Calculated properties

B2GP-PLYP-D3(BJ)//ωB97X-D3(BJ) gives dissociative electron ionisation of an isolated (CF3)2CHOH molecule into CF3CH(CF2)OH⁺, atomic fluorine and 2 outgoing electrons (parent molecule: hexafluoroisopropanol) (remark: this method's mean absolute error is over its lab check's limit) a thermochemical threshold energy at 0 K of 13.58 eV.

TASK predicts that V_O near the a-HfO2/a-InGa3Zn2O8 interface (layer: amorphous HfO2, distance from interface 2: 0.1 Å, bonded atoms: 2 Hf + 1 In + 1 Zn) (remark: one site in one model; a metastable level in HSE06; not converged with the cell's size; the same calculation in HSE06 missed its lab check) has a transition level above valence band of amorphous InGa3Zn2O8 (+1/0) of 1.93 eV.

PBEsol (partly with r²SCAN force constants) + T-matrix and Boltzmann transport gives a Ga atom occupying a Ge lattice site in zinc-blende GeSi (ordered model, q = -1, n_def = 1×10²⁰ cm⁻³, without phonon-carrier scattering) (remark: the same calculation in r2SCAN missed its lab check on dopants that give free carriers; the real, disordered material conducts heat much less well) a mean phonon-defect scattering rate from the mass change alone (0.5 THz) of 1.9e-05 ns⁻¹, a mean phonon-defect scattering rate from the mass change alone (1 THz) of 0.00034 ns⁻¹, a mean phonon-defect scattering rate from the mass change alone (1.5 THz) of 0.0021 ns⁻¹, a mean phonon-defect scattering rate from the mass change alone (2 THz) of 0.012 ns⁻¹, a mean phonon-defect scattering rate from the mass change alone (3 THz) of 0.17 ns⁻¹ and a mean phonon-defect scattering rate from the mass change alone (4 THz) of 0.18 ns⁻¹.

HSE06 on r²SCAN geometries gives an O atom (neighbours Zn at 1.92 Å (which has 4 O), In at 2.16 Å (5 O), In at 2.38 Å (4 O), In at 2.41 Å (6 O); 2.63 Å from the defect) at an O vacancy holding one H (charge 0; as H on metal; the missing O was bonded to 2 In and 2 Zn; nearest metals In at 2.1 Å, Zn at 2.4 Å, In at 2.4 Å, Zn at 2.6 Å and Ga at 4.1 Å) in InGaZnO4 (amorphous, low density, 5.24 g/cm³) (remark: a learned potential made the glass; this form is never the stable one in HSE06) a net s spin on the atom (in its PAW sphere) of 0.006 electrons and a net p spin on the atom (in its PAW sphere) of 0.060 electrons.

transition-state theory on optB88-vdW//r²SCAN+rVV10 (no better than guessing on published processes) predicts that the initial uptake of bis(ethylcyclopentadienyl)ruthenium after the inhibitor acetylacetone (enol) (100 Pa; a full layer wherever it stays) on Cu2O(100) model of Cu native oxide (5.6 bridging OH nm⁻²) compared with the methylated amorphous SiO2 model of SiOCH (2.8 Si-CH3 nm⁻², 1.4 OH nm⁻²) (precursor gas at 10 Pa) (remark: r2SCAN+rVV10 missed its lab check on sticking probabilities; first steps on ideal surfaces, not a film's selectivity; one patch of a glass that a learned potential made; the slab may have a lower form; this approach missed its lab check on selectivity; uptake on SiOCH may be too high; uptake on oxidised Cu may be too low) has a log10 of the uptake rate on oxidised Cu over that on SiOCH (250 °C) of -14.8 and a log10 of the uptake rate on oxidised Cu over that on SiOCH (350 °C) of -12.6.

PBEsol (partly with r²SCAN force constants) + T-matrix and Boltzmann transport gives interstitial O in zinc-blende AlAs in F-43m (charge -2, no free-carrier scattering, 1e20 defects/cm³) (remark: the same calculation in r2SCAN missed its lab check on dopants that give free carriers; the defect's scattering is probably a little low) a reduction of the lattice thermal conductivity at 300 K of 59 % and an added thermal resistivity at 300 K of 20 m K/kW.

r²SCAN+rVV10 predicts that an unsupported monoclinic θ-Al2O3(100) film (C2/m, 8 cation layers) (indexed with a = 11.8 Å, b = 2.9 Å, c = 5.6 Å, no adsorbates) (remark: not checked against measurements; the k-mesh can miss a band edge) has an ionisation energy (mean of both faces) of 7.08 eV, an electron affinity (mean of both faces) of 1.90 eV and a calculated band gap (counting any surface states) of 5.18 eV.

r²SCAN-D4//ωB97X-D3(BJ) predicts that the product complex of the gas-phase ligand exchange SiF4 + Zn(C2H5)2 → SiF3CH2CH3 + Zn(C2H5)F (singlet) (remark: not checked against measurements) has an enthalpy at 298 K relative to the separated reactants of -21.7 kJ/mol.

transition-state theory on rev-vdW-DF2//r²SCAN+rVV10 gives the reaction [C4H12NSi]* + Mo(cht)(CO)3 → [C4H12NSi]Mo(cht)(CO)2* + CO (Mo(cht)(CO)3 = tricarbonyl(cycloheptatriene)molybdenum) at a full inhibitor layer of bis(dimethylamino)dimethylsilane (bound by SiMe2(NMe2)2 + H* → SiC4H12N* + C2H7N; 2.1 per nm²) on amorphous SiO2 surface bearing 4.1 OH groups per nm² (in-plane cell area 1.45 nm², pressure of the gas 10 Pa) (remark: not checked against measurements; from a constrained structure, not a true saddle; one patch of a glass that a learned potential made; the reference layer relaxed to a lower form; the slab has a lower form; with estimated vibrations) a log10 of the net rate per site in s⁻¹, ignoring competing reactions (150 °C) of -11.6, a log10 of the net rate per site in s⁻¹, ignoring competing reactions (250 °C) of -9.7 and a log10 of the net rate per site in s⁻¹, ignoring competing reactions (350 °C) of -8.3.

rev-vdW-DF2 predicts that an ordered monolayer of the phosphonic acid C10H6F17O3P (R-PO(OH)2 → RPO3H* + ½ H2, R = 1H,1H,2H,2H-perfluorodecyl) on bare Ta(110) (3.26 molecules per nm², 1 per cell) (remark: not checked against measurements) has a reaction energy per molecule (from the uncoated surface and the gas, negative if favourable) of -3.47 eV, a reaction energy per area (from the uncoated surface and the gas, negative if favourable) of -11.3 eV/nm² and a work function of the uncoated surface of 4.95 eV.

ωB97M-V/SMD//B3LYP-D4 predicts that Si–N bond scission by N(CH3)4⁺/OH⁻ in water for the Si(NH2)3-NHSiH3 cluster model of silicon nitride (3 extra explicit H2O, [preassociated etchant] = 1 M, associative mechanism) (remark: this method missed its lab check; ωB97M-V's Si-N barriers are far below those from measured etch rates) has a Gibbs energy barrier at 25 °C (largest rise from the reactants or any minimum reached first) of 71.6 kJ/mol and a log10 of the Eyring rate per bond in s⁻¹ (25 °C, 1 mol/L of preassociated etchant) of 0.3.

HSE06 on r²SCAN geometries gives an O atom (bonded to 1 In, 1 Ga and 1 Zn; 2.54 Å from the defect) at an O vacancy holding two H (charge +2; as one H on metal and a hydroxyl; the missing O was bonded to 2 In, 1 Ga and 1 Zn; nearest metals Ga at 1.7 Å, In at 2.2 Å, Zn at 2.6 Å, In at 2.7 Å and Ga at 3.7 Å) in amorphous In-Ga-Zn oxide (In:Ga:Zn = 1:3:2) (remark: such values missed their lab check; a learned potential made the glass) a quadrupole coupling C_Q of ¹⁷O of 5.21 MHz.

PBE0-D3(BJ)//ωB97X-D3(BJ) predicts that PdH2 → PdH + H (gas phase) (remark: not checked against measurements; a species has a lower, rearranged form) has a bond dissociation energy at 0 K of 1.12 eV.

RPBE on rescaled rev-vdW-DF2 geometries gives a layer of atomic F on the Al-terminated θ-CuAl2(001) surface (9.6 F atoms per nm²) (remark: the same calculation in rev-vdW-DF2 missed its lab check on pure metals; the layer reconstructs the surface, and other reconstructions may be lower) a mean adsorption energy per F atom (F taken from gaseous HF minus ½ H2, negative if exothermic) of -1.60 eV.

LDA predicts that anatase TiO2 with 2 Al for Ti and 1 O vacancy in 12 formula units (lowest arrangement found, stress-free, space group C2/m, the ideal anatase cell's axes a ≤ b) (remark: the same calculation in PBEsol on the r2SCAN+rVV10 structure missed its lab check) has an optical permittivity along a of 5.85, an optical permittivity along b of 5.63 and an optical permittivity along c of 5.61.

ωB97M-V//ωB97X-D3(BJ) predicts that Cl⁻ production by DEA to gas-phase GeH3Cl with GeH3 as the neutral fragment (remark: not checked against measurements) has a thermochemical threshold energy at 0 K of 0.51 eV.

ωB97M-V//PBE0-D3(BJ) in PySCF predicts that the gas-phase reaction SbHCl2 → SbCl2 + H has a bond dissociation enthalpy at 298 K of 254.8 kJ/mol.

B3LYP-D4/C-PCM predicts that the first transition state in the aqueous cleavage of the Si-N bond of Si(NH2)2(OH)-NHSiH3 (a cluster model of silicon nitride) by water (helped by NH4⁺) (3 further explicit waters, etchant at 1 mol/L, associative path; at this point: Si-O forms and H transfer) has a Si-N distance (bond to the leaving group) of 1.710 Å, a magnitude of the imaginary frequency of 112 cm-1, a Si-O distance (forming bond) of 2.460 Å and an angle between the forming bond and the bond to the leaving group of 86 degrees.

ωB97M-V//r²SCAN+rVV10 gives the reaction Ni(OCH3)* + Cl* + CH3OH(g) → Ni(OCH3)2* + HCl(g) at a top Ni atom (originally bonded to 5 Cl) on NiCl2 (10-14) (1.44 nm² slab cell) (remark: not checked against measurements) a reaction energy of the ligand's uptake of 0.45 eV.

r²SCAN+rVV10 with PBEsol's Born charges and ε∞ predicts that r-TiO2 (rutile phase) ((101) film clamped to the lattice of SnO2, space group Pc, the ideal rutile cell's axes, single domain at 0 K and fixed strain) (remark: this method missed its lab check; the cell is polar, so this may be a frozen ferroelectric's response; undoped rutile TiO2 comes out much too soft) has a permittivity between fields of ±1 MV/cm (normal to the film) of 180, a polarization induced by 1 MV/cm (normal to the film, in the stiffer sense) of 13.81 μC/cm² and an energy density stored at 1 MV/cm (normal to the film, in the stiffer sense) of 6.52 J/cm³.

r²SCAN ΔSCF on r²SCAN+rVV10 geometries predicts that a surface Ti atom (bonded to 8 Si, and to O of the adsorbate; level with the adsorbate-free surface's top heavy atom; one of 2 alike) beside intact adsorbed hexafluoroacetylacetone (enol) on pristine (001) facet of C54-type TiSi2 (adsorbed at an areal density of 0.64/nm²) (remark: its lab check passed, but had no case like this; the thin slab distorts; the surface is metastable, as it has a lower form; its calibration, in a metal, may not carry over) has a core-level Ti 2p3/2 binding energy (from the Fermi level, calibrated to one measured line) of 453.99 eV.

PW6B95-D3(BJ)//ωB97X-D3(BJ) gives the abstraction reaction ScBr3 + SiH3 → ScBr2 + SiH3Br in the gas phase (remark: the same calculation in ωB97M-V missed its lab check on activation energies; the saddle lies below the separated products) an activation enthalpy at 298 K (from separated reactants, doublet path) of -40.7 kJ/mol.

LAK on r²SCAN geometries gives an O atom (bonded to 4 In at 2.07 to 2.27 Å) in a-InGaO (In:Ga = 2:1) (melt-quench model no. 1, without defects) (remark: such values missed their lab check; a learned potential made the glass) a quadrupole coupling C_Q of ¹⁷O of -1.16 MHz.

optB88-vdW//r²SCAN+rVV10 predicts that the reaction Ru(dmbd)(CO)3 → Ru(CO)3* + dmbd* (Ru(dmbd)(CO)3 = tricarbonyl(2,3-dimethylbutadiene)ruthenium) at a full inhibitor layer of aniline (bound by aniline → C6H6N* + ½ H2; 4.5 per nm²) on clean TiN(100) surface (in-plane cell area 1.78 nm²) (remark: not checked against measurements; from a constrained structure, not a true saddle; its electronic state is in doubt; the inhibitors move aside, over an unknown barrier) has an activation barrier (from the adsorbed state) of 6.02 eV.